Calculated properties

With DFT-r2SCAN, we obtain for Ir4MnY2Ge3 (P-4m2, #115) a mean net atomic charge of Y from Bader analysis of 1.84 e, a mean net atomic charge of Mn from Bader analysis of 0.74 e, a mean net atomic charge of Ir from Bader analysis of -1.28 e and a mean net atomic charge of Ge from Bader analysis of 0.24 e.
Calculations on MoB2O6 (Ibam) with DFT-r2SCAN yield a mean net atomic charge of Mo from Bader analysis of 2.81 e, a mean net atomic charge of B from Bader analysis of 2.45 e and a mean net atomic charge of O from Bader analysis of -1.28 e.
Calculations on InRhVTi (F-43m, #216) with DFT-r2SCAN yield a mean net atomic charge of Ti from Bader analysis of 1.26 e, a mean net atomic charge of V from Bader analysis of 0.53 e, a mean net atomic charge of Rh from Bader analysis of -1.63 e and a mean net atomic charge of In from Bader analysis of -0.15 e.
Calculations on NiBaF5 (Immm, #71) with r²SCAN+U yield a mean net atomic charge of Ba from Bader analysis of 1.77 e, a mean net atomic charge of Ni from Bader analysis of 1.71 e and a mean net atomic charge of F from Bader analysis of -0.69 e.
With DFT-r2SCAN, we obtain for AlGaPt4Y2 (P-3m1, #164) a mean net atomic charge of Y from Bader analysis of 1.83 e, a mean net atomic charge of Pt from Bader analysis of -1.53 e, a mean net atomic charge of Ga from Bader analysis of 0.58 e and a mean net atomic charge of Al from Bader analysis of 1.88 e.
With DFT-r2SCAN, we obtain for RbAu2F7 (C2/c) a mean net atomic charge of Rb from Bader analysis of 0.94 e, a mean net atomic charge of Au from Bader analysis of 1.54 e and a mean net atomic charge of F from Bader analysis of -0.58 e.
With r²SCAN+U, we obtain for UP2O7 (P1, #1) a mean net atomic charge of U from Bader analysis of 2.85 e, a mean net atomic charge of P from Bader analysis of 3.91 e and a mean net atomic charge of O from Bader analysis of -1.52 e.
Calculations on V3Rh2Ir (Ima2) with DFT-r2SCAN yield a mean net atomic charge of V from Bader analysis of 1.10 e, a mean net atomic charge of Rh from Bader analysis of -1.00 e and a mean net atomic charge of Ir from Bader analysis of -1.32 e.
With r²SCAN+rVV10, we obtain for Bi2AsSe (P2/c, #13) a mean net atomic charge of Bi from Bader analysis of 0.68 e, a mean net atomic charge of As from Bader analysis of -0.62 e and a mean net atomic charge of Se from Bader analysis of -0.75 e.
With r²SCAN+rVV10, we obtain for Bi2Y6As3Te (C2/m, #12) a mean net atomic charge of Y from Bader analysis of 1.76 e, a mean net atomic charge of Bi from Bader analysis of -1.67 e, a mean net atomic charge of As from Bader analysis of -1.92 e and a mean net atomic charge of Te from Bader analysis of -1.43 e.
With DFT-r2SCAN, we obtain for Rh5Ge2Si (Pbam, #55) a mean net atomic charge of Rh from Bader analysis of -0.44 e, a mean net atomic charge of Ge from Bader analysis of 0.52 e and a mean net atomic charge of Si from Bader analysis of 1.18 e.
With DFT-r2SCAN, we obtain for SrMgRhZn (R3m) a mean net atomic charge of Sr from Bader analysis of 1.30 e, a mean net atomic charge of Mg from Bader analysis of 1.11 e, a mean net atomic charge of Rh from Bader analysis of -1.98 e and a mean net atomic charge of Zn from Bader analysis of -0.43 e.
With r²SCAN+rVV10, we obtain for LaY2ScBi4 (P2/m) a mean net atomic charge of La from Bader analysis of 1.52 e, a mean net atomic charge of Y from Bader analysis of 1.69 e, a mean net atomic charge of Sc from Bader analysis of 1.58 e and a mean net atomic charge of Bi from Bader analysis of -1.62 e.
Calculations on Au2Mg3Y (Pmc21, #26) with DFT-r2SCAN yield a mean net atomic charge of Y from Bader analysis of 1.68 e, a mean net atomic charge of Mg from Bader analysis of 1.47 e and a mean net atomic charge of Au from Bader analysis of -3.04 e.
With DFT-r2SCAN, we obtain for Ir4Sr11O24 (I41/a, #88) a mean net atomic charge of Sr from Bader analysis of 1.63 e, a mean net atomic charge of Ir from Bader analysis of 2.34 e and a mean net atomic charge of O from Bader analysis of -1.14 e.
Calculations on PdBa2P (P21/m, #11) with r²SCAN+rVV10 yield a mean net atomic charge of Ba from Bader analysis of 1.15 e, a mean net atomic charge of Pd from Bader analysis of -0.96 e and a mean net atomic charge of P from Bader analysis of -1.34 e.
With DFT-r2SCAN, we obtain for cubic titanium trialuminide a mean net atomic charge of Ti from Bader analysis of 0.87 e and a mean net atomic charge of Al from Bader analysis of -0.29 e.
With DFT-r2SCAN, we obtain for MoNbBa2N5 (Cmc21, #36) a mean net atomic charge of Ba from Bader analysis of 1.48 e, a mean net atomic charge of Nb from Bader analysis of 2.26 e, a mean net atomic charge of Mo from Bader analysis of 2.14 e and a mean net atomic charge of N from Bader analysis of -1.47 e.
With DFT-r2SCAN, we obtain for Al3Au2RhHf3 (P-62m, #189) a mean net atomic charge of Hf from Bader analysis of 1.72 e, a mean net atomic charge of Rh from Bader analysis of -3.70 e, a mean net atomic charge of Au from Bader analysis of -3.02 e and a mean net atomic charge of Al from Bader analysis of 1.53 e.
With r²SCAN+rVV10, we obtain for Sr6PN2Cl3 (C2/m) a mean net atomic charge of Sr from Bader analysis of 1.44 e, a mean net atomic charge of P from Bader analysis of -2.00 e, a mean net atomic charge of N from Bader analysis of -2.01 e and a mean net atomic charge of Cl from Bader analysis of -0.88 e.
With DFT-r2SCAN, we obtain for TaNbMo2 (Fm-3m) a mean net atomic charge of Ta from Bader analysis of 0.47 e, a mean net atomic charge of Nb from Bader analysis of 0.65 e and a mean net atomic charge of Mo from Bader analysis of -0.56 e.
Calculations on zircon-type lanthanum phosphate with DFT-r2SCAN yield a mean net atomic charge of La from Bader analysis of 2.30 e, a mean net atomic charge of P from Bader analysis of 3.87 e and a mean net atomic charge of O from Bader analysis of -1.54 e.
Calculations on CaCuSn2 (Cmcm) with DFT-r2SCAN yield a mean net atomic charge of Ca from Bader analysis of 1.42 e, a mean net atomic charge of Cu from Bader analysis of -0.46 e and a mean net atomic charge of Sn from Bader analysis of -0.48 e.
With DFT-r2SCAN, we obtain for Ga5Pd2Ca (Immm, #71) a mean net atomic charge of Ca from Bader analysis of 1.43 e, a mean net atomic charge of Pd from Bader analysis of -1.02 e and a mean net atomic charge of Ga from Bader analysis of 0.12 e.